Simulation summary

With DFT (r2SCAN), we obtain for CeCoGe [P4/nmm] a magnitude of e²qQ/h at the Ge site of 5.46 MHz and a highest pure quadrupole resonance frequency of germanium of 0.910 MHz.